w-Al0.75Sc0.25N with 6.25% Hf and 2.08% compensating vacancies on the cation sublattice, (0001) thin film under -3% biaxial strain, one quasirandom Al32Sc12Hf3N48 supercell
functional: r²SCAN+rVV10
remark: not checked against measurements
static dielectric constant perpendicular to c at fixed strain: 9.27
ε33^S (static): 13.02

C on S's site in free-standing monolayer 1T-ZrS2
functional: HSE06
remark: the same atoms are lower as another defect; such values missed their lab check
(0/2+) level relative to the valence band maximum: 0.92 eV
(0/2+) level's depth below the conduction band minimum: 1.14 eV
(+2/0) transition level referenced to vacuum: -6.19 eV
(2-/0) level relative to the valence band maximum: 1.33 eV
(2-/0) level's depth below the conduction band minimum: 0.73 eV
(0/-2) transition level referenced to vacuum: -5.78 eV